PET-OMAD-S (machine-learned potential) gives the Pb(Bi) defect in A15 Nb3Bi (1 in 8) a substitution energy of 0.38 eV. DFT-LDA predicts that Fe substituting for Ni in MnNiN2 in I-42d (1 in 8) (remark: doubtful: it includes the strain energy of another functional's geometry) has a substitution energy of -0.78 eV. PET-OMat-S (machine-learned potential) predicts that the Ni(Au) defect (next to 10 Ag and 2 Au) in Au3Ag7 in #2 (1 in 9) has a substitution energy of 0.86 eV. r2SCAN meta-GGA predicts that the Hf(Ti) defect in Ti3Se4 in #176 (1 in 12) has a substitution energy of -0.03 eV.